Q: What does GGA-PBEsol give for Pd5NiGe4 [Pm] (+0.75% uniaxial strain along [100])?
A: The D(E) averaged from about 0.2 eV below to about 0.2 eV above EF is 0.215 states/eV per atom, the energy relative to the unstrained structure is 0.159 meV atom⁻¹ and the uniaxial stress σ (positive in tension) is 0.588 GPa.

Task: estimate the r2SCAN meta-GGA result for Pb2Hg2SeTe3 [R-3m].
Answer: D(E) averaged from about 0.2 eV below to about 0.2 eV above EF 0.206 states/eV per atom

Task: estimate the GGA-PBEsol result for delafossite PdCoO2 [R-3m] (+1.5% shear strain between [1-100] and [0001]).
Answer: D(E) averaged from about 0.2 eV below to about 0.2 eV above EF 0.163 states/eV per atom, average Fermi velocity 5.254 10⁵ m/s, energy relative to the unstrained structure 0.435 meV atom⁻¹ and τ 0.923 GPa

Q: What does r2SCAN+SOC give for trigonal Ag2 In2 Mg1 Sr1 [P-3m1, No. 164] (biaxial ε∥ = +0.5%, (0001) plane)?
A: The D(E) averaged from about 0.2 eV below to about 0.2 eV above EF is 0.396 states/eV per atom, the energy relative to the unstrained structure is 0.499 meV atom⁻¹ and the average in-plane stress (tensile positive) is 0.716 GPa.

Q: What does GGA-PBEsol give for monoclinic C3 Ti2 Zr2 [C2/m, No. 12] (shear strain of +3% between the [001] and [010] directions)?
A: The D(E) averaged from about 0.2 eV below to about 0.2 eV above EF is 0.433 states/eV per atom, the energy relative to the unstrained structure is 5.597 meV atom⁻¹ and the τ is 4.560 GPa.

Task: estimate the DFT-LDA result for hexagonal ordered Mg0.875Zn0.125 [P-6m2, No. 187] (under uniaxial strain of +1% in the [1-100] direction, other dimensions fixed) (remark: doubtful).
Answer: D(E) averaged from about 0.2 eV below to about 0.2 eV above EF 0.297 states/eV per atom

Q: What does DFT-LDA give for monoclinic Hf1 Ni1 Si3 [P2/m, No. 10]?
A: The D(E) averaged from about 0.2 eV below to about 0.2 eV above EF is 0.184 states/eV per atom.

Task: estimate the optPBE-vdW result for hexagonal MnS2 (manganese disulfide) [P63mc, No. 186].
Answer: D(E) averaged from about 0.2 eV below to about 0.2 eV above EF 0.301 states/eV per atom, spin polarisation of the electronic states near the Fermi level -21.31 % and maximum site-projected spin moment 2.889 μB
Measurements on MnS2 (Pa-3) find an ordered moment of 5 μB (for Mn, 4.2 K).